Crystal  Case  Functional  V off-site displacement Δr [angstrom]
baddeleyite-type hafnium dioxide  vanadium-for-Hf substitution, q = +1  r²SCAN  0.13